First-principles data

According to PBEsol ΔSCF on r²SCAN+rVV10 geometries, an I atom (bonded to Ta; one of 5 alike) of intact adsorbed TaI5 on α-cristobalite SiO2 (101) with silanol number αOH = 4.9 nm⁻² (single silanols) (coverage 0.61 per nm²) (remark: its lab check passed, but had no case like this) has a core-level I 3d5/2 binding energy (from the vacuum level of the adsorbate-free surface, calibrated to one measured line) of 625.27 eV.
At the r²SCAN ΔSCF on r²SCAN+rVV10 geometries level, an I atom (bonded to Zr of the surface) of intact adsorbed SiH2I2 on ZrO2(-111) (monoclinic, clean surface) (coverage 0.75 per nm²) (remark: its lab check passed, but had no case like this; partly dissociated, with a bond stretched by over 18%; at best metastable, as a reacted form is lower) shows a core-level I 3d5/2 binding energy (from the vacuum level of the adsorbate-free surface, calibrated to one measured line) of 624.15 eV.